Calculations on an isolated sheet of SnZrSe4 in P2/c (2L) with DFT (r2SCAN) yield a calculated bandgap of 0.73 eV. Calculations on InRhRuTi in F-43m with hybrid DFT (HSE06) yield a calculated bandgap of 0.00 eV. Calculations on a (010)-oriented AlGa4P4Sb surface in Cm (3.9 Å thick) with hybrid DFT (HSE06) yield a calculated bandgap of 2.47 eV. With DD-r2SCANH, we obtain for KI2 in C2/m a calculated bandgap of 3.90 eV.